Calculated properties

VTlCl4 in I41/amd, tetragonal
functional: r2SCAN+U+rVV10
distance between the nearest vanadium and chlorine atoms: 2.24 Å
distance between the nearest thallium and chlorine atoms: 3.19 Å

WVSe4 in P-6m2, hexagonal
functional: r2SCAN+rVV10
distance between the nearest vanadium and selenium atoms: 2.49 Å
distance between the nearest tungsten and selenium atoms: 2.53 Å